beta-Y$_{2}$NCl$_{3}$ (space group C2/m, monoclinic) | DFT (PBEsol) | theoretical band gap 1.97 eV
Rh$_{3}$Ag$_{2}$Sb (space group P$\bar{3}$m1, trigonal) | vdW-DF-cx | density of states within about 0.2 eV of the Fermi level 0.902 states/eV per atom
LaY2O4I (space group P4/mmm) | mBEEF | mean electron mass 0.81 electron masses
B$_{2}$SbAs (space group P$\bar{4}$m2, tetragonal) | WC | volume 15.7 Å³ per atom
CuIn$_{3}$Sb$_{2}$S$_{2}$ (space group P$\bar{4}$m2, tetragonal) | HSE12s | elastic constant C44 29.87 GPa | Poisson's ratio (Hill average) 0.309 | longitudinal speed of sound in a polycrystal 3.951 km/s | transverse speed of sound in a polycrystal 2.078 km/s | elastic Debye temperature 228.4 K
MgIn2HfO6 (space group R3) | r²SCAN+D3(BJ) | static permittivity 13.3
Nb$_{3}$As (space group Pm$\bar{3}$n, cubic) | optPBE-vdW (remark: without LO-TO splitting) | top optical phonon 258 cm⁻¹
BaB2PbO6 (space group R-3), +3% biaxial strain in the (10-10) plane, other dimensions held | r2SCAN meta-GGA | mean distance to the nearest neighbour 1.601 Å | shortest distance from Ba to its first shell of neighbours 2.756 Å | longest distance from Ba to its first shell of neighbours 2.806 Å
AgCuMgSnTe$_{4}$ (space group I$\bar{4}$, tetragonal), under uniaxial strain of +2% in the [001] direction, other dimensions fixed | r2SCAN meta-GGA (remark: without LO-TO splitting) | top optical phonon 248 cm⁻¹
NiCuAg$_{3}$ (space group Cm, monoclinic), at 16 GPa | DFT (PBEsol) (remark: without LO-TO splitting) | top optical phonon 248 cm⁻¹
Sr$_{2}$CaSbCl$_{3}$ (space group P4/mmm, tetragonal) | r2SCAN meta-GGA | mean electronic relative permittivity 3.938 | long-wavelength refractive index (mean over directions) 1.985
Ge$_{2}$Te$_{2}$SSe (space group Cm, monoclinic) | rVV10 | density 4.459 g/cm³ | mean distance to the nearest neighbour 2.442 Å | lattice constant a 11.48 Å | lattice constant b 6.328 Å | lattice constant c 6.158 Å | β of the conventional cell 121.6 °
In3GaBi4 (space group I-42m) | r2SCAN meta-GGA | energy of formation -0.06 eV per atom
CrMnCoSi (space group F$\bar{4}$3m, cubic) | SevenNet-0 (machine-learned potential) | volume 11.3 Å³ per atom
In$_{3}$Ga$_{2}$P$_{3}$Bi$_{2}$ (space group R3m, rhombohedral), fixed In$_{3}$Ga$_{2}$P$_{3}$Sb$_{2}$ cell | DFT (PBEsol) | density of states within about 0.2 eV of the Fermi level 0.147 states/eV per atom
La$_{2}$Rh$_{3}$Ge (space group R$\bar{3}$m, rhombohedral), (0001) in-plane biaxial strain of -3% | PET-OMat-S (machine-learned potential) | volume 18.6 Å³ per atom
Cd5S2Te3 (space group I-4m2) | r2SCAN meta-GGA | lowest optical phonon at the zone centre (negative if imaginary) 29.55 cm⁻¹ | mean lattice thermal conductivity at 300 K 3.598 W/(m K) | lattice thermal conductivity across the c axis at 300 K 4.057 W/(m K) | mean lattice thermal conductivity at 300 K with a single isotope of each element 3.647 W/(m K)
BeCu2Cl4 (space group I-42m), at 16 GPa | DFT-LDA | volume 14.6 Å³ per atom
InGa$_{5}$As$_{6}$ (space group P31m, trigonal) | GW (G0W0 from HSE06) | theoretical band gap 1.34 eV
InAl$_{3}$P$_{2}$As$_{2}$ (space group Pmm2, orthorhombic) | SCAN+rVV10 | energy of formation -0.55 eV per atom
CaIn$_{2}$O$_{4}$ (space group Fd$\bar{3}$m, cubic) | DFT (PBEsol) | static permittivity 9.9
WTaAl2 (space group Cmmm) | DFT (PBEsol) (remark: without LO-TO splitting) | top optical phonon 358 cm⁻¹
Ba$_{2}$GaVO$_{6}$ (space group Fm$\bar{3}$m, cubic) | r2SCAN meta-GGA | Poisson's ratio (Hill average) 0.258 | longitudinal speed of sound in a polycrystal 6.772 km/s | transverse speed of sound in a polycrystal 3.866 km/s | elastic Debye temperature 553.9 K
LaScTa2O8 (space group #5) | evGW0@PBEsol | theoretical band gap 5.95 eV